First-principles data

## a single Ru adatom on Cu(111) with Pt in a quarter of its top layer
r2SCAN+rVV10 results
remark: not checked against measurements; the added element's arrangement is assumed
hopping diffusion barrier E_hop along the lowest-barrier direction: 0.137 eV

## lone Ru adatom on the Cr-alloyed W(110) surface, with Cr in 25% of top-layer sites
RPBE results
remark: not checked against measurements; the slab's magnetism may be an artefact; the added element's arrangement is assumed
hopping diffusion barrier E_hop along the lowest-barrier direction: 0.927 eV

## a single Ru adatom on one layer of pseudomorphic Ag on Mo(110)
RPBE results
remark: not checked against measurements; the clean slab's structure differs between functionals; the added element's arrangement is assumed
hopping diffusion barrier E_hop along the lowest-barrier direction: 0.244 eV
surface exchange barrier: 0.453 eV

## isolated copper adatom on the (110) surface of tantalum subjected to 1.5% tensile biaxial strain
PBEsol results
remark: not checked against measurements
hopping diffusion barrier E_hop along the lowest-barrier direction: 0.351 eV

## individual molybdenum atom adsorbed on Co(0001) with 1/4 ML of molybdenum embedded in the first atomic layer
RPBE results
remark: not checked against measurements; the added element's arrangement is assumed
hopping diffusion barrier E_hop along the lowest-barrier direction: 0.468 eV

## single Ru adatom on Ru(0001) with 25% of the surface-layer atoms replaced by In
r2SCAN+rVV10 results
remark: not checked against measurements; the slab's magnetism may be an artefact; the added element's arrangement is assumed
hopping diffusion barrier E_hop along the lowest-barrier direction: 1.223 eV